With PET-OMAD-S (machine-learned potential), we obtain for InLuN₂ (#156) (remark: without LO-TO splitting) a highest optical phonon frequency at Γ of 529 cm^-1.
Calculations on RuFe (Pm-3m) with vdW-DF2 (remark: doubtful: it includes the strain energy of another functional's geometry) yield a ΔE (vs. Cmmm phase) of -60.95 meV atom⁻¹.